First-principles data

compound, symmetry, theory, result
In₃Ga₂AlP₂As₄, P1, MACE-MPA-0 (machine-learned potential), G_Hill 28.27 GPa; VRH Young's modulus 73.71 GPa; highest zone-center phonon frequency of the computed cell 368.3 cm^-1; mixing enthalpy with respect to R3 Ga₅AlP₂As₄ and R3 In₅AlP₂As₄ 11.04 meV atom⁻¹; Poisson's ratio (Hill) 0.303; empirical Vickers hardness estimate 4.270 GPa
CsVOBr₂Cl₂, C2, PBEsol, "G_Hill 3.57 GPa; VRH Young's modulus 9.28 GPa; highest zone-center phonon frequency of the computed cell 1045 cm^-1; Poisson's ratio (Hill) 0.299; longitudinal sound speed in the polycrystalline material 1.891 km s⁻¹; speed of sound (shear waves, polycrystal) 1.013 km s⁻¹"
Ga₃As₂Sb, P3m1, PBEsol, G_Hill 35.55 GPa; VRH Young's modulus 89.35 GPa; elastic tensor component C11 111.9 GPa; elastic tensor component C12 39.38 GPa; elastic tensor component C13 30.57 GPa; elastic tensor component C33 126.3 GPa
HfZrCSe, R3m, SevenNet-0 (machine-learned potential), G_Hill 65.24 GPa; VRH Young's modulus 169.3 GPa; elastic tensor component C11 220.7 GPa; elastic tensor component C12 76.17 GPa; elastic tensor component C13 92.94 GPa; elastic tensor component C33 309.9 GPa
ordered CsK₀.₇₅Rb₀.₂₅Te, P4̄3m, PBEsol, G_Hill 4.50 GPa; VRH Young's modulus 12.03 GPa; highest zone-center phonon frequency of the computed cell 95.73 cm^-1; mixing enthalpy with respect to F4̄3m CsRbTe and F4̄3m CsKTe 0.345 meV atom⁻¹; Poisson's ratio (Hill) 0.338; longitudinal sound speed in the polycrystalline material 2.346 km s⁻¹
InGe2Sb, I-42d, SevenNet-l3i5 (machine-learned potential), G_Hill 8.68 GPa; VRH Young's modulus 24.51 GPa; elastic tensor component C11 60.23 GPa; elastic tensor component C12 40.62 GPa; elastic tensor component C13 39.35 GPa; elastic tensor component C33 58.22 GPa
ordered Hf₀.₅Zr₀.₅S₀.₅SeTe₀.₅, P1, rVV10, G_Hill 19.63 GPa; VRH Young's modulus 48.58 GPa; highest zone-center phonon frequency of the computed cell 279.0 cm^-1; mixing enthalpy with respect to Pm Zr₂SSe₂Te and Pm Hf₂SSe₂Te 0.119 meV atom⁻¹; Poisson's ratio (Hill) 0.237
SrCdOTe, P63mc, SevenNet-l3i5 (machine-learned potential), G_Hill 18.80 GPa; VRH Young's modulus 49.05 GPa; elastic tensor component C11 72.44 GPa; elastic tensor component C12 33.47 GPa; elastic tensor component C13 27.44 GPa; elastic tensor component C33 58.00 GPa
ordered Cd₀.₂₅Zn₀.₇₅S₀.₇₅Te₀.₂₅, P3m1, PBEsol, G_Hill 22.34 GPa; VRH Young's modulus 59.87 GPa; elastic tensor component C11 92.41 GPa; elastic tensor component C12 46.60 GPa; elastic tensor component C13 40.07 GPa; elastic tensor component C33 127.3 GPa
Sc2YN3, Immm, PBEsol, "G_Hill 145.2 GPa; VRH Young's modulus 348.7 GPa; Poisson's ratio (Hill) 0.201; longitudinal sound speed in the polycrystalline material 8.819 km s⁻¹; speed of sound (shear waves, polycrystal) 5.395 km s⁻¹; Debye temperature from elastic constants 769.2 K"
AlB₃SbAs₃, Cm, PET-OMat-S (machine-learned potential), G_Hill 67.36 GPa; VRH Young's modulus 163.1 GPa; highest zone-center phonon frequency of the computed cell 633.7 cm^-1; mixing enthalpy with respect to Cm AlB₃As₄ and Cm AlB₃Sb₄ 55.61 meV atom⁻¹; Poisson's ratio (Hill) 0.210; empirical Vickers hardness estimate 10.17 GPa
Sn5GeSi2C2, Cm, PET-MAD-S 1.6 (machine-learned potential), G_Hill 41.32 GPa; VRH Young's modulus 104.9 GPa; highest zone-center phonon frequency of the computed cell 603.3 cm^-1; mixing enthalpy with respect to Imm2 Sn₅GeSi₄ and Imm2 Sn₅GeC₄ 65.81 meV atom⁻¹; Poisson's ratio (Hill) 0.269; empirical Vickers hardness estimate 6.240 GPa
Mg₂NiAu₄, I4/mmm, PET-OMat-S (machine-learned potential), G_Hill 37.33 GPa; VRH Young's modulus 99.73 GPa; elastic tensor component C11 154.8 GPa; elastic tensor component C12 71.73 GPa; elastic tensor component C13 85.05 GPa; elastic tensor component C33 120.7 GPa
NaLaIn₂Cl₆, R3, PET-MAD-S 1.6 (machine-learned potential), G_Hill 6.44 GPa; VRH Young's modulus 16.84 GPa; elastic tensor component C11 25.12 GPa; elastic tensor component C12 14.42 GPa; elastic tensor component C13 9.31 GPa; elastic tensor component C33 18.21 GPa
ErLuV₂O₈, I4̄, PET-OMat-S (machine-learned potential), G_Hill 60.12 GPa; VRH Young's modulus 158.9 GPa; elastic tensor component C11 258.1 GPa; elastic tensor component C12 116.0 GPa; elastic tensor component C13 97.95 GPa; elastic tensor component C33 209.7 GPa
MgIr₂Ga, P4/mmm, PET-OMat-S (machine-learned potential), G_Hill 97.37 GPa; VRH Young's modulus 249.0 GPa; elastic tensor component C11 323.5 GPa; elastic tensor component C12 107.8 GPa; elastic tensor component C13 131.4 GPa; elastic tensor component C33 298.6 GPa